Computed values

1. Cs2NaTiF6 [Fm-3m]: DFT (r2SCAN) (remark: doubtful: the run may have ended in a false, metastable or unconverged electronic or spin state) electronic density of states near the Fermi level (within about 0.2 eV) 0.826 states/eV per atom, DOS spin polarization near EF 100 %
2. IrPd2Zn5 [I4/mmm]: DFT (PBEsol) electronic density of states near the Fermi level (within about 0.2 eV) 0.259 states/eV per atom, shear modulus (VRH average) 62.78 GPa, Hill-averaged Young's modulus 167.4 GPa, C11 222.8 GPa, C12 137.8 GPa, C13 143.3 GPa